Task: estimate the PBE result for the (112̄0) facet of trigonal In₂PAs in P3m1 (film thickness 8.6 Å).
Answer: VBM depth below vacuum 5.23 eV